We ran transition-state theory on r2SCAN+rVV10 (no better than guessing on published processes) on the initial uptake of tetrakis(dimethylamido)hafnium after the inhibitor (dimethylamino)trimethylsilane (100 Pa; a full layer wherever it stays) on bare W(110) versus 4H-SiC(0001), with one H on each top Si atom (precursor at 10 Pa) (remark: this method missed its lab check on sticking probabilities; first steps on ideal surfaces, not a film's selectivity; this approach missed its lab check on selectivity; uptake on H-terminated SiC is rough; uptake on W(110) may be too high) and found that its log10 of the uptake rate on W(110) over that on H-terminated SiC (150 °C) is 3.0, its log10 of the uptake rate on W(110) over that on H-terminated SiC (250 °C) is 2.1 and its log10 of the uptake rate on W(110) over that on H-terminated SiC (350 °C) is 1.6.
When the aqueous conversion of [BiF2(H2O)5]⁺ (distorted pentagonal bipyramidal, singlet) to [BiF2(H2O)4]⁺ (octahedral, singlet) (balanced by liquid water) is calculated with r2SCAN-D4/SMD//B3LYP-D4 with no outer waters (remark: not checked against measurements), the ΔG° at 25 °C is 3.0 kJ/mol.
We ran r2SCAN on r2SCAN+rVV10 geometries on a C atom (in C4HF6; bonded to H and 2 C, and to Ru of the surface) of reacted hexafluorobutadiene (turned into C4HF6 (with H from the slab, on Ru)) on Ru(0001) slab with H adatoms in threefold fcc sites at full monolayer coverage (θ = 0.99 nm⁻²) (remark: other products may be lower) and found that its C Bader charge (ground state) is -0.03 e, its Bader atomic charge q(C) in the core-hole final state, hole charge counted is -1.00 e and its screening electrons gained by the adsorbate with the core hole (Bader count, which overstates charge transfer) is 0.64.
When the gas-phase reaction YCp3(NMe3) → YCp3 + NMe3 is calculated with ωB97M-V//PBE0-D3(BJ) (remark: not checked against measurements), the bond dissociation enthalpy (BDE) at 298 K is 64.2 kJ/mol, the reaction Gibbs free energy at 298 K and 1 bar is 12 kJ/mol, the reaction Gibbs free energy at 500 K and 1 bar is -23 kJ/mol and the reaction Gibbs free energy at 700 K and 1 bar is -56 kJ/mol.